When SiN(a) → N(a) + Si(a) on the TaSi2(10-12) surface terminated by Si is calculated with rev-vdW-DF2 (remark: this method missed its lab check), the activation barrier from the adsorbed reactant is 1.03 eV.
We ran r2SCAN+rVV10//rev-vdW-DF2 on the reaction MoO2(acac)2* → MoO2(CH3C(O)CC(CH3)O)(acac)* + H* on Mo(110) precovered with 11.4 Si per nm² (1.75 nm² cell, acac: acetylacetonate) (remark: the same calculation in rev-vdW-DF2 missed its lab check on clean surfaces' barriers; the barrier may be too high, as the path starts above the reactants' lowest state) and found that its activation barrier from the adsorbed reactant is 1.84 eV and its energy of the transition state relative to the gas-phase reactant is -2.07 eV.
We ran optB88-vdW//rev-vdW-DF2 on BHCl* → BCl* + H* on Ir(111) (remark: the same calculation in rev-vdW-DF2 missed its lab check; the saddle is mainly another motion than the bond's breaking) and found that its activation barrier from the adsorbed reactant is 0.16 eV.
We ran r2SCAN+rVV10//rev-vdW-DF2 on SiH2CH3* → SiHCH3* + H* on the Si-terminated tetragonal MoSi2(112) surface (remark: the same calculation in rev-vdW-DF2 missed its lab check; the saddle has no imaginary mode on a rigid slab) and found that its activation barrier from the adsorbed reactant is 0.24 eV.
When the surface reaction Ru(acac)3(ads) → Ru(acac)2(ads) + acac(ads) on Ru(0001) at an initial H coverage of 7.5 nm⁻² (1.59 nm² cell, acac: acetylacetonate) is calculated with RPBE//rev-vdW-DF2 (remark: DFT didn't follow the whole path; the reactant is unbound in this method, so this means little), the activation barrier from the adsorbed reactant is 0.22 eV.
When the cleavage of adsorbed RhO(chd) into surface-bound RhO and chd fragments on Rh(111) (chd: 1,3-cyclohexadiene) is calculated with optB88-vdW//rev-vdW-DF2 (remark: the same calculation in rev-vdW-DF2 missed its lab check; DFT didn't follow the whole path), the activation barrier from the adsorbed reactant is 0.85 eV.
When the surface reaction SiH2I2(ads) → SiHI2(ads) + H(ads) on Ni/Si-terminated NiSi(111) with 2.6 Si adatoms per nm² (surface cell area 1.16 nm²) is calculated with RPBE//rev-vdW-DF2 (remark: DFT didn't follow the whole path; the reactant is unbound in this method, so this means little), the activation barrier from the adsorbed reactant is 0.50 eV.
When cleavage of hydrogen from surface-bound AlH(CH3O), with Al(CH3O) and H both staying adsorbed, on Al3Ta(110) terminated by aluminum is calculated with RPBE//rev-vdW-DF2 (remark: the saddle is mainly another motion than the bond's breaking; the top lies below the separated reactants or products), the activation barrier from the adsorbed reactant is 0.84 eV.
When the surface reaction MoNI(ads) → MoI(ads) + N(ads) on the Mo/N termination of β-Mo2N(001) is calculated with RPBE//rev-vdW-DF2 (remark: the barrier may be far too high, as the path may not begin at the reactant's lowest pose), the activation barrier from the adsorbed reactant is 1.55 eV.
When CCCHCHCHO* → CHCHCHCC* + O* on Cu(111) is calculated with optB88-vdW//rev-vdW-DF2 (remark: the same calculation in rev-vdW-DF2 missed its lab check), the activation barrier from the adsorbed reactant is 1.57 eV.
When the reaction HCN* → CH* + N* on Si-terminated MnP-type RhSi(011) (axes b < a < c) is calculated with optB88-vdW//rev-vdW-DF2 (remark: the same calculation in rev-vdW-DF2 missed its lab check), the activation barrier from the adsorbed reactant is 2.26 eV and the energy of the transition state relative to the gas-phase reactant is 1.26 eV.
When the elementary step BH2N(C(CH3)(NCH(CH3)2))(CH(CH3)2)* → BH2* + iPr-AMD* over Co(0001) (iPr-amd: N,N'-diisopropylacetamidinate) is calculated with optB88-vdW//rev-vdW-DF2 (remark: the same calculation in rev-vdW-DF2 missed its lab check), the activation barrier from the adsorbed reactant is 0.96 eV and the energy of the transition state relative to the gas-phase reactant is -1.32 eV.
We ran optB88-vdW//rev-vdW-DF2 on the surface reaction Al(CH2CHCH2)(C2H5)2_ads → Al(CH2CHCH2)(C2H5)_ads + C2H5_ads at the Al/Ir-terminated (110) surface of IrAl (remark: the same calculation in rev-vdW-DF2 missed its lab check) and found that its activation barrier from the adsorbed reactant is 0.04 eV and its energy of the transition state relative to the gas-phase reactant is -2.73 eV.
When the surface reaction Al(N(CH3)2)2(Me-amd)(ads) → Al(N(CH3)2)(Me-amd)(ads) + N(CH3)2(ads) on Al/Sc-terminated Al3Sc(111) (Me-amd: N,N'-dimethylacetamidinate) is calculated with r2SCAN+rVV10//rev-vdW-DF2 (remark: the same calculation in rev-vdW-DF2 missed its lab check; the barrier may be too low, as DFT didn't follow the whole path), the activation barrier from the adsorbed reactant is 0.41 eV and the energy of the transition state relative to the gas-phase reactant is -1.51 eV.
We ran rev-vdW-DF2 on cleavage of iodine from surface-bound SiCl2I, with SiCl2 and I both staying adsorbed, on NiSi2(111) terminated by silicon (remark: this method missed its lab check) and found that its activation barrier from the adsorbed reactant is 0.71 eV.
We ran r2SCAN+rVV10//rev-vdW-DF2 on the reaction Al(acac)I2* → AlI2* + acac* on Al-terminated θ-CuAl2(001) (acac: acetylacetonate) (remark: the same calculation in rev-vdW-DF2 missed its lab check; an adsorbate has partly split; DFT didn't follow the whole path) and found that its activation barrier from the adsorbed reactant is 0.93 eV.
We ran r2SCAN+rVV10//rev-vdW-DF2 on the reaction Ti(CH3CH(CH2)CH3)(N(CH3)2)2Cl* → Ti(N(CH3)2)2Cl* + CH3CH(CH2)CH3* on Al-terminated Al3Ti(110) (remark: the same calculation in rev-vdW-DF2 missed its lab check) and found that its activation barrier from the adsorbed reactant is 0.58 eV.
When the reaction CH2N* → CH2* + N* on Ru/Si-terminated CsCl-type RuSi(110) is calculated with optB88-vdW//rev-vdW-DF2 (remark: the same calculation in rev-vdW-DF2 missed its lab check), the activation barrier from the adsorbed reactant is 2.10 eV.
When the surface reaction CoH(PF2)(PF3)_ads → CoH(PF2)_ads + PF3_ads at the Al/Co-terminated (110) surface of CoAl is calculated with r2SCAN+rVV10//rev-vdW-DF2 (remark: the same calculation in rev-vdW-DF2 missed its lab check; an earlier saddle may be higher; the slab's lower magnetic state isn't used), the activation barrier from the adsorbed reactant is 0.73 eV.
When the reaction SiHI2* → SiHI* + I* on Si-terminated tetragonal WSi2(112) is calculated with r2SCAN+rVV10//rev-vdW-DF2 (remark: the same calculation in rev-vdW-DF2 missed its lab check; the path may rise further; only an estimate, as no saddle converged), the activation barrier from the adsorbed reactant is 0.45 eV.
We ran r2SCAN+rVV10//rev-vdW-DF2 on the reaction Ni(Cp)* → Ni* + (Cp)* on Ni(111) (remark: the same calculation in rev-vdW-DF2 missed its lab check) and found that its activation barrier from the adsorbed reactant is 0.49 eV.
We ran optB88-vdW//rev-vdW-DF2 on *Ti(NH3)Br → *Ti(NH3) + *Br on the N/Ti-terminated TiN(100) facet (remark: the same calculation in rev-vdW-DF2 missed its lab check; the top lies below the separated reactants or products) and found that its activation barrier from the adsorbed reactant is 0.79 eV.
We ran optB88-vdW//rev-vdW-DF2 on cleavage of hydrogen from surface-bound C2H5, with CH3CH and H both staying adsorbed, on CoSi2(111) terminated by silicon (remark: the same calculation in rev-vdW-DF2 missed its lab check) and found that its activation barrier from the adsorbed reactant is 0.76 eV.
When the reaction Pt(CH3)2(cod)* → Pt(CH2)(CH3)(cod)* + H* on Si-terminated PtSi(011) (axes b < a < c) (cod: 1,5-cyclooctadiene) is calculated with rev-vdW-DF2 (remark: this method missed its lab check; it probably has a faster way to split), the activation barrier from the adsorbed reactant is 1.26 eV and the energy of the transition state relative to the gas-phase reactant is -0.77 eV.